Computed values

crystal	symmetry	theory	electronic density of states at the Fermi level N(E$_{F}$) [per eV per atom]
Ca3Ir4Sn13	Pm-3n	r²SCAN	0.49
NiSnSe$_{4}$	C2/m	r2SCAN+rVV10	0.10
EuRu$_{4}$B$_{4}$	I4$_{1}$/acd	r²SCAN	0.88
SbTe3	C2/m	r2SCAN+rVV10	0.56
NiAg$_{3}$Al$_{6}$	Pnnm	r²SCAN	0.23
CuHf$_{4}$S$_{8}$	F$\bar{4}$3m	r²SCAN	0.25
Ca$_{3}$AlSi$_{3}$	C2/m	r²SCAN	0.26
YMg$_{7}$Zn$_{5}$	Imm2	r²SCAN	0.28